Simulation summary

r2SCAN run on symmetric Σ7 (321)[-111] tilt grain boundary in RuAl (CsCl structure) decorated with Ni on Al sites, 1.0 solute atoms per nm² (remark: not checked against measurements) finished: ΔE_seg, most stable site, referenced to the like site in bulk RuAl (negative for binding) = -0.27 eV